First-principles data

Task: estimate the r²SCAN+rVV10 result for Li on Sb's site in orthorhombic Sb2Se3 [Pnma] (on the 4c site with 6 Se neighbours at a mean 2.95 Å).
Answer: nearest-neighbour Li–Se distance, charge state 0 2.60 angstrom, Li off-site displacement, q = 0 0.44 angstrom, nearest-neighbour Li–Se distance, charge state -2 2.61 angstrom and Li off-site displacement, q = -2 0.53 angstrom